First-principles data

According to transition-state theory on HSE06-D3(BJ)//r2SCAN+rVV10, the reaction O-H* + Mo(NMe2)4 → O-Mo(NMe2)3* + HNMe2 (Mo(NMe2)4 = tetrakis(dimethylamido)molybdenum) on OH-terminated amorphous SiO₂ (4.1 OH nm⁻²) (at a gas pressure of 10 Pa, in a 1.45 nm² simulation cell) (remark: r2SCAN+rVV10 missed its lab check on sticking probabilities; a structure isn't fully relaxed; an upper limit; no saddle was found; one patch of a glass that a learned potential made; the slab has a lower form) has a log10 of the net rate per site in s⁻¹ at 150 °C, for this reaction in the absence of competing ones of 4.2, a log10 of the net rate per site in s⁻¹ at 250 °C, for this reaction in the absence of competing ones of 4.1, a log10 of the net rate per site in s⁻¹ at 350 °C, for this reaction in the absence of competing ones of 4.1 and a log10 of the net rate per site in s⁻¹ at 450 °C, for this reaction in the absence of competing ones of 4.1.